Calculated properties

Compound & Case & Theory & Remark & Result \\
\hline
In-Ga-Zn oxide (amorphous, 3:2:1 metal atomic ratio) & In atom (bonded to 5 O; 2.65 Å from the defect) at interstitial H (charge -1; as a hydroxyl; nearest metals Ga at 2.3 Å, In at 2.5 Å, Ga at 2.5 Å, In at 2.6 Å and In at 2.9 Å) & r²SCAN & such values missed their lab check, which had only other elements; a learned potential made the glass; metals trap two of the electrons, and in HSE06 such forms are almost never as stable as charge +1; includes a lasting rearrangement of the glass & ¹¹⁵In nuclear quadrupole coupling constant (C_Q) 162 MHz; electric field gradient asymmetry parameter 0.72 \\
glassy In2O3 & In atom (bonded to 6 O; 2.93 Å from the defect) at interstitial H (charge +1; as a hydroxyl; nearest metals In at 2.6 Å, In at 2.7 Å, In at 2.7 Å, In at 2.9 Å and In at 2.9 Å) & r²SCAN & such values missed their lab check, which had only other elements; a learned potential made the glass & ¹¹⁵In nuclear quadrupole coupling constant (C_Q) -94 MHz; electric field gradient asymmetry parameter 0.31 \\
amorphous ternary oxide containing indium and gallium in a mole ratio of 3 to 1 & In atom (bonded to 6 O at 2.16 to 2.28 Å), quenched sample no. 5, free of defects & LAK on r2SCAN geometries & such values missed their lab check, which had only other elements; a learned potential made the glass & ¹¹⁵In nuclear quadrupole coupling constant (C_Q) 91 MHz \\
amorphous ternary oxide containing indium and zinc in a mole ratio of 2 to 1 & In atom (bonded to 5 O at 2.06 to 2.30 Å), quenched sample no. 8, free of defects & r2SCAN with semicore states & such values missed their lab check, which had only other elements; a learned potential made the glass & ¹¹⁵In nuclear quadrupole coupling constant (C_Q) -154 MHz \\
amorphous ternary oxide containing indium and zinc in a mole ratio of 5 to 1 & In atom (bonded to 4 O; to 5 O without the defect; 2.82 Å from the defect) at an O vacancy (charge 0; the missing O was bonded to 3 In; nearest metals In at 2.3 Å, In at 2.3 Å, In at 2.4 Å, In at 2.8 Å and In at 3.2 Å) & LAK on r2SCAN geometries & such values missed their lab check, which had only other elements; a learned potential made the glass & ¹¹⁵In nuclear quadrupole coupling constant (C_Q) 321 MHz \\
amorphous ternary oxide containing indium and gallium in a mole ratio of 2 to 1 & In atom (bonded to 5 O; 3.66 Å from the defect) at an O vacancy holding one H (charge -1; as H on metal; the missing O was bonded to 2 In and 1 Ga; nearest metals Ga at 1.9 Å, In at 2.2 Å, In at 2.3 Å, In at 3.0 Å and In at 3.6 Å) & HSE06 on r2SCAN geometries & such values missed their lab check, which had only other elements; a learned potential made the glass; it may ionize in a larger cell; metals trap two of the electrons, and in HSE06 such forms are almost never as stable as charge +1; includes a lasting rearrangement of the glass & ¹¹⁵In nuclear quadrupole coupling constant (C_Q) -288 MHz \\
In-Ga-Zn oxide (amorphous, 5:1:6 metal atomic ratio) & In atom (bonded to 6 O; 2.68 Å from the defect) at interstitial H (charge +1; as a hydroxyl; nearest metals In at 2.5 Å, In at 2.6 Å, In at 2.7 Å, Ga at 2.7 Å and Zn at 3.0 Å) & r²SCAN & such values missed their lab check, which had only other elements; a learned potential made the glass; the sign means little, as η is near 1 & ¹¹⁵In nuclear quadrupole coupling constant (C_Q) -138 MHz; electric field gradient asymmetry parameter 0.97 \\
amorphous ternary oxide containing indium and gallium in a mole ratio of 1 to 2 & In atom (bonded to 6 O; to 5 O without the defect; 2.55 Å from the defect) at interstitial H (charge +1; as a hydroxyl; nearest metals Ga at 2.3 Å, In at 2.6 Å, In at 2.6 Å, Ga at 2.7 Å and Ga at 2.7 Å) & HSE06 on r2SCAN geometries & such values missed their lab check, which had only other elements; a learned potential made the glass; the sign means little, as η is near 1 & ¹¹⁵In nuclear quadrupole coupling constant (C_Q) -248 MHz \\
In-Ga-Zn oxide (amorphous, 10:1:1 metal atomic ratio) & In atom (bonded to 6 O at 2.06 to 2.29 Å) (the higher in coupling of 2 such), quenched sample no. 5, free of defects & r2SCAN with semicore states & such values missed their lab check, which had only other elements; a learned potential made the glass & ¹¹⁵In nuclear quadrupole coupling constant (C_Q) 200 MHz \\
amorphous ternary oxide containing indium and zinc in a mole ratio of 1 to 2 & In atom (bonded to 5 O; to 6 O without the defect; 3.31 Å from the defect) at an O vacancy (charge +2; the missing O was bonded to 4 Zn; nearest metals Zn at 2.0 Å, Zn at 2.4 Å, Zn at 2.8 Å, Zn at 2.8 Å and Zn at 3.1 Å) & r²SCAN & such values missed their lab check, which had only other elements; a learned potential made the glass; includes a lasting rearrangement of the glass; the sign means little, as η is near 1 & ¹¹⁵In nuclear quadrupole coupling constant (C_Q) 235 MHz; electric field gradient asymmetry parameter 0.99 \\